Simulation summary

Within r²SCAN, a neutral Ag vacancy in LiAg2Al [Fm-3m] (32-atom cell) is found to have a mean outward displacement of first-shell atoms from the defect site of -0.076 Å and a largest displacement magnitude among host-lattice atoms of 0.156 Å.

A S atom occupying an As lattice site in Al2SbAs [P-4m2, #115] (1 out of 8) was studied in SevenNet-l3i5 (machine-learned potential), where its energy of substitution equals -0.06 eV.

Within GGA-PBEsol, a 2D sheet of GeSb2Se2Te2 [R3m, #160] (thickness 1 layer) (remark: doubtful) is found to have an IP of 4.95 eV.

The (110) surface of chalcopyrite CuInS2 [I-42d] (5.8 Å film) was studied in HSE06, where its electron affinity χ equals 3.99 eV. As measured, CuInS2 (chalcopyrite, I-42d) has an electron affinity of 4.04 eV.

A thin (110)-oriented layer of MnFePdSi (~8 Å thick, outermost Fe replaced by Cr) was studied in r²SCAN, where its magnetization M equals 1.69 Bohr magnetons per atom.

The (110) surface of zinc-blende InP [F-43m, #216] (film thickness 12.5 Å) was studied in HSE06@PBE, where its IP equals 5.58 eV. Experimentally, it has an ionisation energy of 5.68 eV (single crystal, (110) face, photoelectric threshold).

Within WC, the (10-10) surface of RhCo [P63/mmc, #194] (film thickness 6.8 Å) is found to have a work function of 4.88 eV.

Within r²SCAN, Ti2Cu [I4/mmm] is found to have an average volume per atom of 15.2 A^3/atom.

Within r²SCAN, the (11-20) surface of Ge2Sn [P-3m1, #164] (4.2-Å-thick slab passivated with hydrogen) is found to have an IP of 5.07 eV.

Within LDA, Ga2AlNAs2 [I-4m2, #119] is found to have a calculated bandgap of 0.00 eV.

Within LAK, Nb3AlCN3 [Pmm2, #25] is found to have a DOS within ~0.4 eV of E_F of 0.318 states/eV per atom.

Within GFN1-xTB (tight binding), TaNbW2S8 [Pmm2] is found to have a DOS within ~0.4 eV of E_F of 0.514 states/eV per atom.

F substituting for O (4-fold site) in Sc2O3 [C2/m] (1 in 18) was studied in HSE06, where its calculated width of the largest electronic gap close to E_F equals 5.106 eV and its calculated energy separation between the highest filled and lowest empty states equals 0.000 eV. Experimentally, undoped Sc2O3 (Ia-3) has a band gap of 5.9 eV (single crystal).

Zn5SSe2Te2 [R3m, #160] was studied in Stillinger-Weber (force field), where its polycrystalline shear modulus in the Voigt-Reuss-Hill approximation equals 34.97 GPa, its modulus of elasticity (Hill average) equals 92.44 GPa, its elastic tensor component C11 equals 154.7 GPa, its elastic tensor component C12 equals 72.78 GPa, its elastic tensor component C13 equals 53.43 GPa and its elastic tensor component C33 equals 120.1 GPa.

Within GGA-PBE, a neutral Cu vacancy defect (2-fold site) in Cu4O3 [I41/amd, #141] (supercell of 28 atoms, under copper-rich conditions) is found to have a ΔE_f of 0.57 eV.

Within LAK, a 2D sheet of HfSSe is found to have a calculated bandgap of 1.24 eV.